Computed values

DFT-HSE06 predicts that oxygen vacancy with 2 incorporated hydrogen atoms near the interface of amorphous Al2O3 on amorphous InGaZn4O7 (0.7 Å from interface 1 on the amorphous Al2O3 side) (remark: one site in one model; a metastable level; the passivant doesn't stay bonded at the defect; includes a wider rearrangement of the stack; this method missed its lab check) has a trap energy ET − EV for the +3/+2 transition, with respect to the a-InGaZn4O7 valence band of 1.11 eV.